Computed values

| Crystal | Symmetry | System | Method | Remark | Formation energy per atom [eV atom⁻¹] |
|---|---|---|---|---|---|
| Pd2NiPt3Si4 | Amm2 | - | DFT (PBEsol) | - | -0.56 |
| BaZn2Al5 | No. 71 | - | vdW-DF2 | doubtful: it includes the strain energy of another functional's geometry | -0.18 |
| ordered LaCuAl2.5Ga0.5 | No. 38 | - | MACE-MPA-0 (machine-learned potential) | - | -0.52 |
| ordered Cu2Si0.5Ge0.5Te3 | No. 8 | - | DFT (PBEsol) | - | -0.05 |
| ScIrBi | No. 216 | - | vdW-DF-cx | doubtful: it includes the strain energy of another functional's geometry | -0.58 |
| ordered ScSi1.5Ge1.5 | No. 12 | - | WC | doubtful: it includes the strain energy of another functional's geometry | -0.44 |
| Bi2S2Te | No. 166 | 2D form, 1 layer | r2SCAN+rVV10 | - | -0.30 |
| Y4SeS2 | R-3m | - | BEEF-vdW | doubtful: it includes the strain energy of another functional's geometry | -1.67 |
| Ba2HgO2Br2 | No. 12 | - | WC | doubtful: it includes the strain energy of another functional's geometry | -2.05 |
| calcium orthostannate | No. 55 | - | HSE06 hybrid DFT | - | -2.53 |
| ordered CdSn0.5Ge0.5P0.5Sb1.5 | No. 1 | - | DFT (PBEsol) | - | 0.02 |
| RbCdBiCl6 | No. 149 | - | HSE06 hybrid DFT | - | -1.35 |
| Hf6MnP2 | No. 189 | - | DFT-LDA | doubtful: it includes the strain energy of another functional's geometry | -0.76 |
| CoTeBr | No. 59 | - | r2SCAN+rVV10 | - | -0.39 |
| Ag3Hg2In3Te8 | No. 81 | - | DFT-LDA | doubtful: it includes the strain energy of another functional's geometry | -0.17 |
| B19′ TiPd | - | - | HSE06 hybrid DFT | doubtful: it includes the strain energy of another functional's geometry | -0.60 |